Task: estimate the r2SCAN result for Li (lithium metal) [I4/mmm].
Answer: C33 17.31 GPa, C44 9.61 GPa, isotropic Poisson ratio (VRH) 0.353, longitudinal sound velocity v_l (polycrystalline) 5.829 km/s, transverse sound velocity v_t of the polycrystalline aggregate 2.779 km/s and θ_D from the mean sound velocity 337.4 K
Experimentally, Li (Im-3m) has a transverse speed of sound of 2820 m/s (at 12 MHz). Experimentally, Li (bcc, Im-3m) has a Poisson's ratio of 0.359. Experimentally, Li (phase not stated) has a longitudinal speed of sound of 6030 m/s (83 K) and a Debye temperature of 344 K (low temperature limit).

Q: What does PBEsol give for LuCdSn2 [P4/nmm]?
A: The C33 is 100.5 GPa, the C44 is 40.57 GPa, the isotropic Poisson ratio (VRH) is 0.282, the longitudinal sound velocity v_l (polycrystalline) is 3.502 km/s, the transverse sound velocity v_t of the polycrystalline aggregate is 1.929 km/s and the θ_D from the mean sound velocity is 224.5 K.